Computed values

Calculations on Sc₂MgCu₂Au₂Al [P4̄m2] with DFT-r2SCAN yield a field gradient Vzz (Mg) of -0.32 ×10²¹ V/m², a field gradient's asymmetry (Mg) of 0.00, a quadrupole coupling size (Mg) of 1.54 MHz, a highest NQR line (Mg) of 0.462 MHz, a field gradient Vzz (Cu) of 1.10 ×10²¹ V/m² and a field gradient's asymmetry (Cu) of 0.80.